First-principles data

## Th2CuAuAl6 in P4mm
r²SCAN results
ratio of absorption cross-section to particle volume for a small sphere suspended in water at wavelengths of 400 to 700 nm: 12 μm²/μm³
ratio of absorption cross-section to particle volume for a small sphere suspended in water at wavelengths of 700 to 1350 nm: 4.2 μm²/μm³

## TaPd5Ag2 in I4/mmm
r²SCAN results
ratio of absorption cross-section to particle volume for a small sphere suspended in water at wavelengths of 400 to 700 nm: 9.9 μm²/μm³
ratio of absorption cross-section to particle volume for a small sphere suspended in water at wavelengths of 700 to 1350 nm: 3.3 μm²/μm³

## SrMg9Al2 in I41/amd
r²SCAN results
ratio of absorption cross-section to particle volume for a small sphere suspended in water at wavelengths of 400 to 700 nm: 8.5 μm²/μm³
ratio of absorption cross-section to particle volume for a small sphere suspended in water at wavelengths of 700 to 1350 nm: 2.4 μm²/μm³

## SnNb3S6 in P6322
r²SCAN results
ratio of absorption cross-section to particle volume for a small sphere suspended in water at wavelengths of 400 to 700 nm: 8.3 μm²/μm³
ratio of absorption cross-section to particle volume for a small sphere suspended in water at wavelengths of 700 to 1350 nm: 1.4 μm²/μm³

## Ti4AgGa5 in P4/mmm
r²SCAN results
ratio of absorption cross-section to particle volume for a small sphere suspended in water at wavelengths of 400 to 700 nm: 13 μm²/μm³
ratio of absorption cross-section to particle volume for a small sphere suspended in water at wavelengths of 700 to 1350 nm: 5.3 μm²/μm³

## CaMgAg in P-62m
r²SCAN results
ratio of absorption cross-section to particle volume for a small sphere suspended in water at wavelengths of 400 to 700 nm: 34 μm²/μm³
ratio of absorption cross-section to particle volume for a small sphere suspended in water at wavelengths of 700 to 1350 nm: 2.6 μm²/μm³

## YHfPd6 in P4/mmm
r²SCAN results
ratio of absorption cross-section to particle volume for a small sphere suspended in water at wavelengths of 400 to 700 nm: 7.0 μm²/μm³
ratio of absorption cross-section to particle volume for a small sphere suspended in water at wavelengths of 700 to 1350 nm: 2.3 μm²/μm³

## Ag3Sn in Imm2
r²SCAN results
ratio of absorption cross-section to particle volume for a small sphere suspended in water at wavelengths of 400 to 700 nm: 16 μm²/μm³
ratio of absorption cross-section to particle volume for a small sphere suspended in water at wavelengths of 700 to 1350 nm: 3.1 μm²/μm³